Computed values

## YLu₃As₂SbBi (#6)
BEEF-vdW results
remark: doubtful: it includes the strain energy of another functional's geometry
E_form: -1.10 eV atom⁻¹

## AlZnSbTe (#160)
HSE results
E_form: -0.44 eV atom⁻¹

## Mo2Rh12SnGe (I4/mmm)
PET-MAD-S 1.6 (machine-learned potential) results
E_form: -0.29 eV atom⁻¹

## CdPb₄Te₂S₃ (#71)
GGA-PBEsol results
E_form: -0.42 eV atom⁻¹

## RaI₃Br (#1)
HSE results
remark: doubtful: it includes the strain energy of another functional's geometry
E_form: -1.33 eV atom⁻¹

## Cu6AuSn (P-6m2)
MS2 results
remark: doubtful: it includes the strain energy of another functional's geometry
E_form: -0.04 eV atom⁻¹

## RhPd₇Mo (#42)
HSE results
remark: doubtful: it includes the strain energy of another functional's geometry
E_form: -0.13 eV atom⁻¹

## GaAl₂Zr₆N₃ (#12)
GGA-PBEsol results
E_form: -1.18 eV atom⁻¹

## AlPd₂ (#139)
GGA-PBEsol results
E_form: -0.79 eV atom⁻¹

## Sc4IrCoNi2 (R-3m)
BLYP results
remark: doubtful: it includes the strain energy of another functional's geometry
E_form: -0.72 eV atom⁻¹

## Hf3Ta2Se10 (C2/m), sheet, 1 layer
BEEF-vdW results
remark: doubtful: it includes the strain energy of another functional's geometry
E_form: -1.02 eV atom⁻¹

## CuFe₂ZrHf (#9)
r2SCAN+rVV10 results
E_form: 0.12 eV atom⁻¹

## Rb2InBiBr6 (R3)
PET-MAD-S 1.6 (machine-learned potential) results
E_form: -1.43 eV atom⁻¹

## Cu₄Pd (#12)
r2SCAN+rVV10 results
E_form: -0.07 eV atom⁻¹

## PdFeZr₂ (#123)
PET-OMat-S (machine-learned potential) results
remark: doubtful: it relaxed to a cell whose proportions differ from the given one's by over 8%
E_form: -0.41 eV atom⁻¹

## Pd4Pt4In (I4/mmm)
LAK results
remark: doubtful: it includes the strain energy of another functional's geometry
E_form: -0.21 eV atom⁻¹

## NiNb₂Si₂ (#71)
HSE results
E_form: -0.83 eV atom⁻¹

## Rh₃Ni₃MnTa (#38)
r²SCAN results
E_form: -0.36 eV atom⁻¹

## IrY₃O₇ (#20)
GGA-PBEsol results
remark: not the ground state
E_form: -2.79 eV atom⁻¹

## InAg₂MgBa (#119)
r²SCAN results
E_form: -0.30 eV atom⁻¹

## AgF₂ (#60)
GGA-PBEsol results
E_form: -1.05 eV atom⁻¹
experiment: AgF2 (Pbca): formation enthalpy = -359.6 kJ/mol (298 K)

## GaPtCa (#187)
PET-MAD-S 1.6 (machine-learned potential) results
E_form: -0.94 eV atom⁻¹

## LaMg₈Sb₆ (#148)
SCAN+rVV10 results
remark: doubtful: it includes the strain energy of another functional's geometry
E_form: -0.51 eV atom⁻¹

## LaZnPO (P4/nmm)
BEEF-vdW results
remark: doubtful: it includes the strain energy of another functional's geometry
E_form: -1.93 eV atom⁻¹